Computed values

cesium lithium thallium oxide (CsLiTl2O4) (space group R3m) was studied in r2SCAN, where its magnetic moment equals 0.0 μB per atom.
lithium erbium sulfide (LiErS2) (space group R-3m) was studied in r2SCAN (remark: 4f moments left out), where its magnetic moment equals 0.0 μB per atom.
TcNi3Ge4 (space group Pm) was studied in r2SCAN, where its magnetic moment equals 0.0 μB per atom.
Within r²SCAN+rVV10, CaGaSiH (space group P3m1) is found to have a magnetic moment of 0.0 μB per atom.
AlB2-type ThNi2 was studied in r²SCAN+rVV10, where its magnetic moment equals 0.0 μB per atom.
Within r²SCAN+rVV10, copper beryllium bromide (CuBeBr3) (space group Pmna) is found to have a magnetic moment of 0.0 μB per atom.
yttrium zirconium telluride (YZrTe) (space group P4/nmm) was studied in PBE, where its magnetic moment equals 0.0 μB per atom.
Within r2SCAN, SnSi4O(AsO4)6 (space group R-3c) is found to have a magnetic moment of 0.0 μB per atom.
Within r2SCAN, actinium scandium oxide (AcScO3) (space group R-3c) is found to have a magnetic moment of 0.0 μB per atom.
GdSbO2Br2 (space group P4mm) was studied in r²SCAN+rVV10, where its magnetic moment equals 0.0 μB per atom.
Within r2SCAN, LiInO2 (space group I41/amd) is found to have a magnetic moment of 0.0 μB per atom.
CsSbO3 (space group R-3) was studied in vdW-DF3-opt2, where its magnetic moment equals 0.0 μB per atom.